Within HSE06-D3(BJ)//r2SCAN+rVV10, the etch step (*Si)2(*SiCl)SnCl + Cl(g) → Sn-Cl-Si, with the radical bridging the two atoms whose bond has parted (Cl• breaking the Sn-Si back bond, from the Sn side; Sn in place of the reacting Si atom) on Si(100)-(2×1) passivated with one Cl per dimer atom (two per dimer) (surface unit cell of 1.18 nm²) (remark: this method missed its lab check on barriers; a barrierless path may exist; its electronic state is in doubt; other bonds change too; semilocal DFT tends to lower or remove radicals' barriers; the saddle may be that of another motion) is found to have an activation barrier from an intermediate of 0.40 eV, a reverse activation energy from an intermediate of 1.21 eV and an overall barrier (largest rise from any state to a later one) of 0.54 eV.

C diffusion in the Ru bulk was studied in GGA-PBEsol (remark: the same calculation in r2SCAN missed its lab check), where its activation enthalpy of diffusion, including any defect formation enthalpy equals 1.58 eV.

Within r2SCAN+rVV10, a neutral Ga atom on Si's site in clean Si(001) 2×1 surface, four-dimer cell (surface cell area 1.18 nm²) (remark: this method missed its lab check; includes a rearrangement of the surface; may include the trapping of the dopant's carrier) is found to have an energy change on moving the atom from the ninth to the second layer of -0.54 eV.

the third intermediate in the aqueous cleavage of the Si-O bond of Si(OSiH3)F2-OSiH3 (a cluster model of SiO2) by F⁻ (4 further explicit waters, etchant at 1 mol/L, associative path; at this point: adduct) was studied in B3LYP-D4/C-PCM, where its Si–O distance to the leaving group equals 1.949 Å.

vacancy-compensated Hf-doped Zn0.67Mg0.33O in the layered hexagonal phase, kept flat, with 4.17% Hf and 4.17% vacancies per cation site (zero pressure, one Zn28Mg16Hf2O48 SQS) was studied in r2SCAN+rVV10, where its average effective coordination number of Zn equals 4.5, its mean bond length around Zn equals 2.030 Å, its average effective coordination number of Mg equals 4.6, its mean bond length around Mg equals 2.022 Å, its average effective coordination number of Hf equals 4.7 and its mean bond length around Hf equals 2.012 Å.

Within LC-ωPBE-D3(BJ)/SMD//B3LYP-D4, the cleavage of the Si–O bond by aqueous HF2⁻ in the Si(OH)3-OSiH3 cluster model of SiO2 (6 added explicit waters, c(etchant) = 1 mol/L, along the associative path) (remark: this method missed its lab check) is found to have a ΔG of the reactant complex vs. separated reactants (25 °C) of 7.7 kJ/mol, an activation free energy from the separated reactants to the first transition state (Si–F bond formation) at 25 °C of 58.1 kJ/mol, a relative Gibbs energy of the intermediate adduct (25 °C, separated reactants taken as zero) of 33.8 kJ/mol, a G(TS2) − G(separated reactants) for Si–O bond breaking with H transfer at 25 °C of 53.6 kJ/mol and a Gibbs free energy change from the separated reactants to the product complex at 25 °C of 18.5 kJ/mol.

Within HSE06 hybrid DFT, an aluminum–silicon defect pair (AlSi–SiC) in 4H-SiC (lowest-energy structure taken separately for each charge) (remark: not checked against measurements) is found to have a relaxation volume ΔV_rel of the 0 charge state of 17.0 Å^3, a dE_f/dε for biaxial strain in the (001) plane, tension positive, q = 0 of -572 meV/% and a formation energy change per unit tensile strain under [100] uniaxial stress, defect charge 0 of -226 meV/%.

Within RPBE ΔSCF on r2SCAN+rVV10 geometries, an F atom (bonded to C) of intact adsorbed CF on clean C54-TiSi2(001) (at a coverage of 0.64/nm²) (remark: its lab check passed, but had no case like this; the thin slab distorts; the surface is metastable, as it has a lower form; at best metastable, as a reacted form is lower) is found to have a F 1s binding energy (referenced to the Fermi level, calibrated to one measured line) of 685.45 eV.

the gas-phase oxidative addition Ir(MeCp) + H2S → IrH(MeCp)(SH) was studied in ωB97M-V//ωB97X-D3(BJ) (remark: this method missed its lab check on transition metals' reaction enthalpies; strong spin-orbit coupling is left out), where its Δ_rH(298 K) equals -357.8 kJ/mol, its ΔG_r at 1 bar and 100 °C equals -293.0 kJ/mol, its ΔG_r at 1 bar and 200 °C equals -275.4 kJ/mol, its ΔG_r at 1 bar and 300 °C equals -257.9 kJ/mol and its ΔG_r at 1 bar and 400 °C equals -240.5 kJ/mol.

Within HSE06 at r2SCAN's lattice, a tantalum–hydrogen defect pair (Ta(Hf)–H(i)) in monoclinic HfO2 (P2_1/c) (charge -1, C1 symmetry, local vibrational mode: the 2nd highest of 3) is found to have a harmonic wavenumber ν̃ of 1299 cm^-1.

The reaction Zr* + 4 F* + 2 HCOOH(g) → ZrF2(HCOO)2(g) + 2 HF(g) at the added Zr atom (originally bonded to 6 F) on β-ZrF4(100) plus one ZrF4 formula unit (surface unit cell of 1.54 nm²) was studied in rev-vdW-DF2//r2SCAN+rVV10 (remark: r2SCAN+rVV10 missed its lab check on which materials etch), where its ΔE_rxn per atom removed (overall reaction) equals 1.86 eV.

Within HSE06 hybrid DFT, a vacant O site near the interface of orthorhombic-phase HfO2(100) on amorphous Al2O3 (z = 4.2 Å into a-Al2O3 (z = 0 at interface 1), bonding neighbors: 3 Al) (remark: one site in one model; a metastable level; not converged with the cell's size; a lower structure may be missing; this method missed its lab check) is found to have an E_t − E_V (+2/+1, o-HfO2) of 3.93 eV, a depth of the (+2/+1) trap level below the conduction band edge of orthorhombic HfO2 of 2.10 eV, a (+2/+1) charge transition level above the VBM of amorphous Al2O3 of 3.48 eV and a (+2/+1) charge transition level below the CBM of amorphous Al2O3 of 1.96 eV.

Within r2SCAN on r2SCAN+rVV10 geometries, a Cl atom (bonded to W; Cl-W 2.29 Å) of intact adsorbed WCl5 on Mo(110), with half a layer of O in threefold hollows (2×1) (coverage 0.89 per nm²) (remark: partly dissociated, with a bond stretched by over 18%; at best metastable, as a reacted form is lower; may include a change of magnetic state) is found to have a Bader charge of Cl with the core hole (hole charge included) of 0.06 e and a core-hole-induced increase in the adsorbate's Bader electron count (overestimates CT) of 0.68.

The etch step *GaCl + HCl(g) → *GaCl-Cl + H (on 1 As), where Cl is shared with In (HCl splitting its H-Cl bond; once the site has reacted with 1 HCl) on bare In0.5Ga0.5As(110) (1.46 nm² cell) was studied in r2SCAN+rVV10 (remark: the alloy is an ordered stand-in; charges from the smooth valence density), where its total QTAIM charge of the gas-derived atoms with the reaction products adsorbed equals -0.81 e.

a Si vacancy near the relaxed Si0.75Ge0.25(001)/SiO2 interface (z = 7.9 Å into Si0.75Ge0.25, with z = 0 at interface 1, site surrounded by 1 Ge and 3 Si nearest neighbours) was studied in TASK (remark: one site in one model; one charge is only metastable; the same calculation in HSE06 missed its lab check), where its E_t − E_v (+2/+1), Si0.75Ge0.25 equals -0.52 eV and its E_t − E_v (+1/0), Si0.75Ge0.25 equals -0.22 eV.

One impact of a neutral 25 eV Ar atom on β-Si3N4(0001) with 6.0 NH2 and 6.0 NH per nm², after adding 5.3 HCl per nm² (incident along the normal, on a line that passes 1.56 Å from Cl 2.5 Å above the top and 0.60 Å from H 0.7 Å above the top, slab at 0 K, at the moment of the greatest force on the projectile) was studied in r2SCAN molecular dynamics (remark: one trajectory, not a mean), where its force experienced by the projectile equals 15.2 eV/Å, its internuclear distance between the projectile and the closest H atom equals 1.97 Å, its instantaneous penetration depth of the projectile from the topmost host atom (negative above it) equals -0.22 Å and its projectile kinetic energy E_k equals 5.43 eV.

A vanadium substitutional on hafnium in HfB2 (P6/mmm) (Δμ_i ≤ 0 and vacancy E_f ≥ 0 as the only bounds on the rich limits, no limits from other compounds) was studied in PBEsol on r2SCAN geometries (remark: not checked against measurements; may not be converged with the cell's size), where its V impurity formation energy in the Hf-rich limit, referenced to bulk V equals 1.72 eV and its V impurity formation energy in the B-rich limit, referenced to bulk V equals -1.52 eV.

An In atom (neighbours O at 2.05, 2.13, 2.15, 2.20, 2.30 and 2.34 Å; nearest metal In at 3.06 Å) in amorphous oxide of In and Zn in the atomic ratio 5:1 (quenched structure 5, no defects) was studied in r2SCAN ΔSCF (remark: not checked against measurements; a learned potential made the glass), where its In 3d core-level shift (CLS) from the mean In binding energy in the pristine film equals 0.03 eV.

Within PBEsol ΔSCF on r2SCAN+rVV10 geometries, a C atom (in a molecule with no bond to the surface; bonded to 3 H and O; one of 2 alike) of intact adsorbed SiMe2(OMe)2 on low-cristobalite SiO2 (101) facet terminated by single silanols at 4.9/nm² (at a coverage of 0.61/nm²) (remark: not checked against measurements) is found to have a core-level C 1s binding-energy shift (relative to C bonded to 3 H and O in gaseous SiMe2(OMe)2) of -0.11 eV.

Within transition-state theory on r2SCAN+rVV10, the reaction Si2H6(g) + H* → Si2H5* + H2(g) (exchange with a surface group; the molecule's Si atom gives one of its own H atoms to the leaving group, and takes the surface's) at a surface Ge atom on Ge(001)-(2×1):H (surface cell area 2.56 nm²) (remark: not checked against measurements) is found to have a lg(r/s⁻¹) per free surface site, gas → TS, 1 Torr, 300 °C of -12.6, a lg(r/s⁻¹) per free surface site, gas → TS, 1 Torr, 400 °C of -10.2, a lg(r/s⁻¹) per free surface site, gas → TS, 1 Torr, 500 °C of -8.4, a common logarithm of the rate constant in s⁻¹ for the adsorbed reactant to cross the barrier at 300 °C of -4.9, a common logarithm of the rate constant in s⁻¹ for the adsorbed reactant to cross the barrier at 400 °C of -2.1 and a common logarithm of the rate constant in s⁻¹ for the adsorbed reactant to cross the barrier at 500 °C of 0.0.

gaseous Cl2 (name: chlorine) was studied in G0W0@ωB97X-D3(BJ)//ωB97X-D3(BJ), where its binding energy of the occupied level numbered 1 from the HOMO, degenerate sets counted once equals 11.6 eV, its binding energy of the occupied level numbered 2 from the HOMO, degenerate sets counted once equals 14.6 eV and its binding energy of the occupied level numbered 3 from the HOMO, degenerate sets counted once equals 16.1 eV.

Within HSE06 hybrid DFT, a manganese substitutional on hafnium (MnHf) in hafnon (HfSiO4) (charge +2, spin 5/2, about Cs symmetry, nucleus: Mn with 6 O at 1.85 to 2.07 Å, part of the defect and with the most spin) (remark: transition-metal guests' couplings missed their lab check; the orbital term is left out, and may be large) is found to have a principal value of A(⁵⁵Mn) with the smallest absolute value of -81.6 MHz, a ⁵⁵Mn principal hyperfine coupling constant of intermediate magnitude of -86.7 MHz, a largest-magnitude principal value of the ⁵⁵Mn hyperfine tensor of -86.9 MHz and a core-polarization contribution to the ⁵⁵Mn isotropic hyperfine constant of -158 MHz.

Within harmonic transition-state theory on optB88-vdW//rev-vdW-DF2, the reaction Cu(Me-amd)* → Cu(CH3NC(CH3)NCH2)* + H* on Al/Cu-terminated η2-CuAl(001) (axes b < c < a) (Me-amd: N,N'-dimethylacetamidinate) (remark: the same calculation in rev-vdW-DF2 missed its lab check on barriers; the barrier may be too low, as DFT didn't follow the whole path) is found to have a log10 of the rate constant of the forward reaction in s⁻¹ at 200 °C of -1.2, a log10 of the rate constant of the forward reaction in s⁻¹ at 300 °C of 1.3, a log10 of the rate constant of the forward reaction in s⁻¹ at 400 °C of 3.0, a log₁₀(k_−1/s⁻¹), reverse step, per site with θ = 1 for each reacting adsorbate, T = 300 °C of 0.1 and a log10 of the probability of reaction per surface impingement from the gas at 300 °C of 0.0.

Within HSE06 + one-dimensional multiphonon theory, a vacancy–hydrogen defect pair (V(Ge)–H(i)) in zinc blende Si0.5Ge0.5 (ordered compound, not a random alloy, M_tot(q = -1) = 0 μB, M_tot(q = -2) = 1 μB) (remark: the same atoms are lower as another defect; the spin is unsure; such values missed their lab check badly, and real capture can be far faster) is found to have a σ_n (direct multiphonon, 300 K, q = -1) of 1.7e-16 cm², a σ_n (direct multiphonon, 150 K, q = -1) of 9.4e-17 cm², a σ_n (direct multiphonon, 450 K, q = -1) of 2e-16 cm², an electron capture coefficient C_n at 300 K by direct multiphonon capture, initial charge state -1 of 3.4e-09 cm³/s and a thermal activation energy of σ_n near 300 K, electron capture at q = -1 of 0.01 eV.

Within r2SCAN meta-GGA, O at the Σ5 (001) twist GB in fcc Al (one segregated atom for every 0.80 nm² of boundary) (remark: only its sign was checked against measurements) is found to have a Δ(2γ_int) per solute atom in the Rice-Wang model, solute in the as-cleaved position (negative = embrittling) of 0.18 eV and a change in the Griffith work of interfacial separation due to the solute (solute left at the site where cleavage finds it) of 0.04 J/m².

Within LAK with a full core hole on r2SCAN geometries, an O atom (neighbours Ga at 1.84 Å (which has 4 O), Zn at 1.96 Å (4 O), In at 2.04 Å (4 O); 2.72 Å from the defect) at an O vacancy (charge +2; the missing O was bonded to 2 In and 1 Zn; nearest metals In at 2.3 Å, In at 2.6 Å, Zn at 2.8 Å, Ga at 2.9 Å and Ga at 3.4 Å) in amorphous In-Ga-Zn oxide (In:Ga:Zn = 3:2:1) (remark: such values missed their lab check; a learned potential made the glass) is found to have an O K-edge XANES onset shift (same atom, with defect minus without) of -0.62 eV and an O K-edge NEXAFS centroid shift referenced to the same atom without the defect of -0.22 eV.

one Cd atom on free-standing monolayer 1H-WSe2 with two neighbouring Se vacancies in the upper face was studied in r2SCAN+rVV10 (remark: this method missed its lab check), where its depth of the deepest binding site below the free-atom energy (positive if bound) equals 0.51 eV, its energy at the penetration transition state, referenced to the free atom equals 3.62 eV, its adsorption energy at the most stable site relative to bulk Cd, negative if more stable than the bulk equals 0.82 eV, its energy relative to bulk Cd at the transition state for passing through equals 4.94 eV, its lowest-energy-site energy with respect to an adatom on the pristine monolayer equals -0.28 eV and its transition-state energy of through-layer migration, adatom on the pristine layer as reference equals 3.84 eV.

CH3OH adsorbed on Al-terminated D023-ZrAl3(110) was studied in r2SCAN+rVV10//rev-vdW-DF2 (remark: the same calculation in rev-vdW-DF2 missed its lab check on binding energies), where its harmonic ΔG_ads at 200 °C, 10 Pa equals 0.31 eV, its harmonic ΔG_ads at 300 °C, 10 Pa equals 0.55 eV and its harmonic ΔG_ads at 400 °C, 10 Pa equals 0.78 eV.

An O atom (bonded to C and Si, and to Cu of the surface; one of 2 alike) of intact adsorbed SiMe(OMe)3 on bare Cu(111) surface (at a coverage of 1.14/nm²) was studied in r2SCAN on r2SCAN+rVV10 geometries (remark: the hole is probably overscreened in this small cell), where its Bader charge of O with the core hole (hole charge included) equals -0.82 e and its core-hole-induced increase in the adsorbate's Bader electron count (overestimates CT) equals 0.34.

Within PBEsol on r2SCAN+rVV10 geometries, a shorted capacitor of polar (Pca21) Hf0.5Zr0.5O2 (001) between Ti-ended TiN(111) electrodes (8 cation planes thick, ordered alloy, rock-salt TiN strained to fit the film, abrupt single-domain model, polarization counted from cubic fluorite, polarized from bottom to top, with one O moved from the film's outermost layer into the electrode at the top interface, one per 79 Å², neutral cell) (remark: the same calculation in r2SCAN+rVV10 missed its lab check; an electrode reconstructed; the defect may be spread over several sites; the film became distorted at an interface) is found to have a film-to-electrode O transfer energy ΔE of 0.30 eV.

Within RPBE on rescaled r2SCAN geometries, interstitial phosphorus (P(i)) in ZrN (Fm-3m) (kick-out configuration with P on the N site, in equilibrium with 1 bar PH3 and 1 bar H2, provided no compound precipitates) (remark: not checked against measurements) is found to have a log10 of the equilibrium concentration of dissolved P in atoms per host atom at 100 °C of -74.8, a log10 of the equilibrium concentration of dissolved P in atoms per host atom at 400 °C of -41.1 and a log10 of the equilibrium concentration of dissolved P in atoms per host atom at 800 °C of -25.3.

Within DD-r2SCAN, a carbon–vacancy defect pair (CO–VO) in monoclinic Ga2O3 (4-fold Ga-coordinated O site (mean distance 2.01 Å) and 3-fold Ga-coordinated O site (mean distance 1.87 Å), total magnetic moment 1 μB for q = -1 and 0 μB for q = -2, metastable configuration for q = -1) (remark: one charge is never the lowest (negative U); such barriers missed their lab check, and real ones can be far lower) is found to have a ΔE_b for electron capture, q = -1 (classical, from potential energy curves along the configuration coordinate) of 0.01 eV and a nonradiative electron capture barrier in the Marcus approximation, charge state -1 before capture of 0.03 eV.